Computed values

At the DFT-PBEsol level, rhombohedral ordered MgS0.5Se0.5 (R3m, rhombohedral) shows a lowest ω_opt(Γ) (< 0 if imaginary) of 41.69 1/cm, a relative permittivity ε_r (electronic contribution, averaged over directions) of 4.465, a static refractive index n(0) averaged over directions of 2.113 and an extraordinary minus ordinary refractive index of 0.010.
At the PET-MAD-S 1.6 (machine-learned potential) level, cubic Mg3GaC (Pm-3m, cubic) shows a lowest ω_opt(Γ) (< 0 if imaginary) of 126.3 1/cm.
According to rigid-ion Morse (force field), monoclinic ZnSnSi2O7 (C2, monoclinic) has a lowest ω_opt(Γ) (< 0 if imaginary) of 35.27 1/cm.
At the DFT-r2SCAN level, NbP (I41md) shows a lowest ω_opt(Γ) (< 0 if imaginary) of 182.3 1/cm.